Simulation summary

compound, symmetry, system, method, remark, result
H-terminated GaN(000-1), -, "neutral B atom on Ga's site, 0.75 ML H coverage, 1.05 nm² surface cell", r2SCAN+rVV10, -, "Bader atomic charge of B in layer 2 2.24 e; net atomic charge of B from Bader analysis, fourth atomic layer 2.20 e; q(B) from Bader partitioning, layer 6 2.19 e"
cubic ordered In0.25Al0.75P, P-43m, "substitutional B impurity at the P site, alloy with ordered site occupancies", r²SCAN, this charge state isn't settled, Bader charge of the B atom in charge state 0 -1.90 e